First-principles data

compound & space group & case & theory & remark & result \\
\hline
C4H6N2Te2Ge & Pmmn & at 2 GPa & r2SCAN+D3(BJ) & - & lattice constant a 7.370 Å; lattice constant b 10.12 Å; lattice constant c 5.566 Å; density 3.279 g/cm³; mean distance to the nearest neighbour 1.278 Å; shortest distance from Ge to its first shell of neighbours 1.873 Å \\
Ta2TiWN2 & #11 & - & SevenNet-0 (machine-learned potential) & - & bulk modulus 254 GPa \\
CS2 & #136 & - & r2SCAN+D3(BJ) & - & elastic constant C33 8.97 GPa; elastic constant C44 3.58 GPa; Poisson's ratio (Hill average) 0.338 \\
Ba2RhPdSn4 & #38 & +3% (100) biaxial strain, out-of-plane dimension fixed & SevenNet-0 (machine-learned potential) & doubtful: it relaxed to a cell whose proportions differ from the given one's by over 8% & energy relative to the unstrained cell 11.41 meV/atom; mean in-plane stress, positive in tension 2.012 GPa \\
SnTeS4 & P-1 & +1% biaxial strain in the (100) plane & r2SCAN+D3(BJ) & - & lattice constant a 8.200 Å; lattice constant b 8.347 Å; lattice constant c 9.874 Å; density 4.263 g/cm³; mean distance to the nearest neighbour 2.536 Å; shortest distance from Te to its first shell of neighbours 2.492 Å \\
CaSbAsO6 & #149 & - & DFT-r2SCAN & - & bulk modulus 121 GPa \\
Ti5Ge3C & #193 & - & N12 & - & volume 13.9 Å³ per atom \\
Rb2K2ZnBi2 & #166 & - & DFT-PBEsol & - & shear modulus (Hill average) 5.54 GPa; Young's modulus (Hill average) 14.37 GPa; elastic constant C11 21.46 GPa; elastic constant C12 7.36 GPa; elastic constant C13 4.68 GPa \\